Task: estimate the transition-state theory on RPBE//r2SCAN+rVV10 result for the reaction H2S(g) → SH* + H* (dissociative adsorption) at the two atoms of one dimer (bare Si and bare Si) on otherwise Cl-passivated Si(001)-2×1 surface (slab model with a 2.36 nm² lateral cell) (remark: r2SCAN+rVV10 missed its lab check on barriers).
Answer: log10 of the rate constant in s⁻¹ from the adsorbed state at 400 °C 11.7, log10 of the rate constant in s⁻¹ from the adsorbed state at 600 °C 12.0, log10 of the rate constant in s⁻¹ from the adsorbed state at 800 °C 12.1 and log10 of the rate constant in s⁻¹ from the adsorbed state at 1000 °C 12.2

Q: What does transition-state theory on r2SCAN+rVV10 give for the etch step (*O)2SiF2 + Cl(g) → (*O)SiClF2 + *O• (Cl• breaking the Si-O back bond, from the Si side; once the site has reacted with 1 HF) on am-SiO2 with 4.1 F per nm² of surface (initial bond lengths at one Si site: Si–F 1.56 and 1.57 Å, Si–O 1.60 and 1.60 Å, cell area 1.45 nm²) (remark: this method missed its lab check on barriers; one patch of a glass that a learned potential made; one site of one small amorphous model; semilocal DFT tends to lower or remove radicals' barriers; the surface is metastable, as it has a lower form)?
A: The log10 of the rate constant (s⁻¹) from the adsorbed state at 25 °C is -8.3, the log10 of the rate constant (s⁻¹) from the adsorbed state at 250 °C is 0.4 and the log10 of the rate constant (s⁻¹) from the adsorbed state at 600 °C is 5.0.

Q: What does transition-state theory on rev-vdW-DF2//r2SCAN+rVV10 give for the reaction SiH3* → SiH2* + H* (decomposition of an adsorbed fragment; the group's H moves to a surface Si atom that is three or more bonds from its site, and its Si atom bonds to a surface Si atom that is bonded to its site) at the two atoms of one dimer (Si-SiH3 and Si-H) on otherwise clean Si(001)-2×1 in which one C atom sits in the nearest like top site that has no bond to the site (slab model with a 2.36 nm² lateral cell) (remark: r2SCAN+rVV10 missed its lab check on barriers; a bare dimer is flat rather than buckled in some state; a lower path may exist; a spin crossing wasn't calculated; a structure isn't fully relaxed; its electronic state is in doubt)?
A: The log10 of k in 1/s for the activated step at a temperature of 400 °C is 4.7, the log10 of k in 1/s for the activated step at a temperature of 600 °C is 6.5, the log10 of k in 1/s for the activated step at a temperature of 800 °C is 7.6 and the log10 of k in 1/s for the activated step at a temperature of 1000 °C is 8.4.

Q: What does transition-state theory on rev-vdW-DF2//r2SCAN+rVV10 give for the reaction P (adatom) + Si (top layer) → P (top layer) + Si (adatom) (an adatom's exchange into the top layer) on clean silicon (001) 2×1 surface under an equibiaxial in-plane strain of +3.0% (slab model with a 2.51 nm² lateral cell) (remark: not checked against measurements; a bare dimer is flat rather than buckled in some state; a structure isn't fully relaxed; its electronic state is in doubt; on this stretched face a flat dimer may be lower)?
A: The log10 of k in 1/s for the activated step at a temperature of 400 °C is 6.0, the log10 of k in 1/s for the activated step at a temperature of 600 °C is 7.7, the log10 of k in 1/s for the activated step at a temperature of 800 °C is 8.7 and the log10 of k in 1/s for the activated step at a temperature of 1000 °C is 9.4.